{"compound": "Cs2Pd3Bi3", "space_group": "P-6m2, No. 187", "method": "r2SCAN+rVV10", "magnetic moment [μB/atom]": 0.00}
{"compound": "TlNbOBr4", "space_group": "C2, No. 5", "method": "vdW-DF-cx", "magnetic moment [μB/atom]": 0.00}
{"compound": "LaTi2O5F", "space_group": "Pnma, No. 62", "method": "r2SCAN meta-GGA", "magnetic moment [μB/atom]": 0.00}
{"compound": "NaN3", "space_group": "R-3m", "method": "HSE06 hybrid DFT", "magnetic moment [μB/atom]": 0.00}
{"compound": "KInC2O6", "space_group": "C2/c, No. 15", "method": "HSE06 hybrid DFT", "magnetic moment [μB/atom]": 0.00}
{"compound": "CsAg3O2", "space_group": "P-3m1, No. 164", "method": "r2SCAN meta-GGA", "magnetic moment [μB/atom]": 0.00}
{"compound": "Zr2BCl2", "space_group": "P-3m1, No. 164", "method": "optB86b-vdW", "magnetic moment [μB/atom]": 0.00}
{"compound": "LaSBr (lanthanum sulfide bromide)", "space_group": "P2_1/c, No. 14", "method": "r2SCAN+D4", "magnetic moment [μB/atom]": 0.00}
{"compound": "HfTi2N2", "space_group": "Cmmm, No. 65", "method": "r2SCAN meta-GGA", "magnetic moment [μB/atom]": 0.00}
{"compound": "CaPO3F", "space_group": "C2/m", "method": "r2SCAN meta-GGA", "magnetic moment [μB/atom]": 0.00}
{"compound": "TaNb2Ge", "space_group": "P4_2/mmc, No. 131", "method": "r2SCAN meta-GGA", "magnetic moment [μB/atom]": 0.00}
{"compound": "Y2PCl2", "space_group": "R-3m", "method": "r2SCAN+rVV10", "magnetic moment [μB/atom]": 0.00}
{"compound": "Hg2SiO4", "space_group": "Fddd", "method": "r2SCAN+rVV10", "magnetic moment [μB/atom]": 0.00}
{"compound": "Zr3F11", "space_group": "C2, No. 5", "method": "r2SCAN meta-GGA", "magnetic moment [μB/atom]": 0.07}
{"compound": "LiSbSi2O6", "space_group": "C2/c, No. 15", "method": "r2SCAN meta-GGA", "magnetic moment [μB/atom]": 0.00}
{"compound": "ScIr2P2", "space_group": "P-3m1, No. 164", "method": "r2SCAN meta-GGA", "magnetic moment [μB/atom]": 0.00}
{"compound": "LiMgZn3P3", "space_group": "Cm", "method": "r2SCAN meta-GGA", "magnetic moment [μB/atom]": 0.00}
{"compound": "Cu2Th3P2O4", "space_group": "I4/mmm, No. 139", "method": "r2SCAN meta-GGA", "magnetic moment [μB/atom]": 0.00}
{"compound": "Mg2BC", "space_group": "P6_3/mmc, No. 194", "method": "r2SCAN meta-GGA", "magnetic moment [μB/atom]": 0.00}
{"compound": "BaHoNi2O6", "space_group": "R3, No. 146", "method": "r2SCAN meta-GGA", "remark": "4f moments left out", "magnetic moment [μB/atom]": 0.10}
{"compound": "YbCdPb", "space_group": "P6_3mc, No. 186", "method": "r2SCAN meta-GGA", "magnetic moment [μB/atom]": 0.00}
{"compound": "Al2O3 (alumina)", "space_group": "Cmc2_1, No. 36", "method": "HSE06 hybrid DFT", "magnetic moment [μB/atom]": 0.00}
{"compound": "Na5AgTe3", "space_group": "I-4m2, No. 119", "method": "DFT (PBEsol)", "magnetic moment [μB/atom]": 0.00}
{"compound": "HfTaCN", "space_group": "R3m, No. 160", "method": "r2SCAN meta-GGA", "magnetic moment [μB/atom]": 0.00}
{"compound": "LuSi2", "space_group": "P6/mmm", "method": "r2SCAN meta-GGA", "magnetic moment [μB/atom]": 0.00}
{"compound": "Hf5GaSn3", "space_group": "P63/mcm", "method": "r2SCAN meta-GGA", "magnetic moment [μB/atom]": 0.00}
{"compound": "Mn3GeTe4", "space_group": "R-3m", "method": "r2SCAN+rVV10", "magnetic moment [μB/atom]": 0.00}
{"compound": "YAgHg", "space_group": "P-6m2, No. 187", "method": "r2SCAN+rVV10", "magnetic moment [μB/atom]": 0.00}
{"compound": "Rb2TlPb3F9", "space_group": "P3c1, No. 158", "method": "r2SCAN meta-GGA", "magnetic moment [μB/atom]": 0.00}
{"compound": "Cs2SnH2F4", "space_group": "I4/mmm, No. 139", "method": "r2SCAN+rVV10", "magnetic moment [μB/atom]": 0.00}
{"compound": "Au2GaAl3", "space_group": "I-42d", "method": "r2SCAN meta-GGA", "magnetic moment [μB/atom]": 0.00}
{"compound": "Ir2Be2B", "space_group": "P4/nmm, No. 129", "method": "r2SCAN meta-GGA", "magnetic moment [μB/atom]": 0.00}